According to r2SCAN, Ti3RuCoCu in I4/mmm has a volume per atom of 14 Å3/atom.
At the PET-OMat-S (machine-learned potential) level, CeCoAs₂ in P4/nmm shows a volume per atom of 19 Å3/atom.
At the PBEsol+D3(BJ) level, KLiTlAs in R3m shows a volume per atom of 26 Å3/atom.
At the PBEsol level, Ru₃Ir₂Ni₂ in R-3m shows a volume per atom of 13 Å3/atom.
At the PET-OMat-S (machine-learned potential) level, AlGaSnBi₂ in P4₂/mmc shows a volume per atom of 27 Å3/atom.
At the r2SCAN level, CaMgPd₂Si₂ in P-3m1 shows a volume per atom of 18 Å3/atom.
According to HSE06, AgPd2Zn in P4/mmm (started as Cmmm) has a volume per atom of 15 Å3/atom.
At the PET-OMat-S+D3(BJ) (machine-learned potential) level, TeAsI in P2₁/m ((100) in-plane biaxial strain of -1.2%) shows a volume per atom of 32 Å3/atom.
At the PET-OMat-S (machine-learned potential) level, Rh₂NiSe₆ in C2/m shows a volume per atom of 19 Å3/atom.
According to PBEsol, Be₂Zn₃Te₅ in R3m has a volume per atom of 26 Å3/atom.
According to SevenNet-0 (machine-learned potential), HfSn2SiO8 in Pmmn has a volume per atom of 11 Å3/atom.
At the PBEsol level, AuSbSe in C2/m (P = 6 GPa) shows a volume per atom of 22 Å3/atom.
According to PBEsol, Li₂SiTe₃ in P31m has a volume per atom of 28 Å3/atom.
According to PBEsol, Hf₅Pd in Cmmm has a volume per atom of 20 Å3/atom.
According to SevenNet-l3i5+D3(BJ) (machine-learned potential), K₄ThO₄ in C2/m has a volume per atom of 21 Å3/atom.
According to PET-OMat-S (machine-learned potential), UPtP₂ in P4/nmm has a volume per atom of 17 Å3/atom.